Computed values

## Al₅P₃As₂, (100) slab, film thickness ~8 Å, {110}-oriented with respect to the parent cubic axes, N in place of the outermost As
HSE06 results
E_vac − E_CBM: 3.61 eV

## monoclinic Hf₃TiS₈ in P2/m, 2D slab, 2 ML
LDA results
ionisation energy: 6.28 eV